Calculated properties

Formula & Space group & Case & Functional & Solution energy of Ga [eV] & Dissolution energy of gallium at saturation [eV] & V(cell with one Ga solute) − V(pristine cell) [Å³] \\
\hline
FeCo3 & Pm-3m & dilute Ga solute & r²SCAN & -0.40 & 0.22 & 1.5 \\